{"compound": "Pt (111), bare", "system": "reaction C5H7O2* + H2O → Hacac + OH* at a full inhibitor layer of acetylacetone (enol) (bound by Hacac → C5H7O2* + ½ H2; 2.4 per nm²), 1.67 nm² cell", "method": "RPBE//r²SCAN+rVV10", "remark": "r2SCAN+rVV10 missed its lab check on layers' densities and losses; other bonds change too", "reaction energy (from the separated reactants to the adsorbed products) [eV]": 0.82, "reaction energy (from the separated reactants to the separated products) [eV]": -0.48, "desorption energy of the gaseous product [eV]": -1.30}
{"compound": "methylated a-SiO2 slab modeling SiOCH, bearing 2.8 Si-CH3 groups and 1.4 OH groups per nm²", "system": "reaction OH* + PhPO3H2 → C6H6O3P* + H2O (PhPO3H2 = phenylphosphonic acid), 1.45 nm² cell", "method": "rev-vdW-DF2//r²SCAN+rVV10", "remark": "not checked against measurements; one patch of a glass that a learned potential made; the slab may have a lower form", "reaction energy (from the separated reactants to the adsorbed products) [eV]": -0.73, "reaction energy (from the separated reactants to the separated products) [eV]": -0.30, "reaction energy (from the separated reactants to the separated products, with the surface annealed) [eV]": -0.45, "desorption energy of the gaseous product [eV]": 0.43}
{"compound": "Ge(100)-(2×1), with one H on each dimer atom", "system": "reaction Ge-H* + HfCl4 → Ge-Cl* + HfHCl3, 1.28 nm² cell", "method": "r²SCAN+rVV10", "remark": "not checked against measurements", "reaction energy (from the separated reactants to the adsorbed products) [eV]": 0.54, "reaction energy (from the separated reactants to the separated products) [eV]": 1.34, "desorption energy of the gaseous product [eV]": 0.80}
{"compound": "w-CoO(0001) with a bridging OH density of 5.7 × 10¹⁴ cm⁻² (Co native oxide model)", "system": "reaction O-H* + MoO2Cl2 → O-MoO2Cl* + HCl at a full inhibitor layer of acetylacetone (enol) (bound by Hacac + OH* → C5H7O2* + H2O; 2.8 per nm²), 1.40 nm² cell", "method": "rev-vdW-DF2//r²SCAN+rVV10", "remark": "not checked against measurements; this method nearly closes the oxide's gap", "reaction energy (from the separated reactants to the separated products) [eV]": -0.77}